Calculated properties

With r2SCAN meta-GGA, we obtain for Ti5MoCo4 (P4/mmm) an energy of formation of -0.3 eV per atom. With vdW-DF2, we obtain for BaIn2O4 (R-3m) an elastic constant C33 of 157.5 GPa, an elastic constant C44 of 36.16 GPa and a Poisson's ratio (Hill average) of 0.349. With AK13, we obtain for Cd4SSe2Te (R3m) a mean electron mass of 0.21 electron masses. With DFT (PBEsol), we obtain for Ni8Ag (I4/mmm) a volume of 11 Å³ per atom. With optB88-vdW, we obtain for rhombohedral Sb (R-3m) (+4.5% shear strain between [11-20] and [0001]) an energy relative to the unstrained cell of 5.410 meV/atom and a shear stress of 1.170 GPa. With r2SCAN meta-GGA, we obtain for ordered Mg0.6Hg0.4Se (I-4m2) a calculated band gap of 1.0 eV. Calculations on Mo5Ru3Ni2 (Cm) (pressurized to 10 GPa) with r2SCAN meta-GGA yield a density of states within about 0.2 eV of the Fermi level of 0.866 states/eV per atom. With HSE06 hybrid DFT, we obtain for CaHF (F-43m) a calculated band gap of 6.2 eV. Calculations on ZrNi2Si2 (I4/mmm) with SevenNet-l3i5 (machine-learned potential) yield a bulk modulus of 183 GPa. Calculations on VZnGa (P6_3/mmc) (pressurized to 6 GPa) with DFT (PBEsol) yield a change in volume of -3.907 %. With DFT (PBEsol), we obtain for LiScPb2O6 (R3) a lowest optical phonon at the zone centre (negative if imaginary) of 119.2 cm⁻¹. Calculations on CsNa2PO4 (I-42m) (at the lattice parameters of CsNa2VO4) with DD-RSH-CAM yield a calculated band gap of 8.1 eV.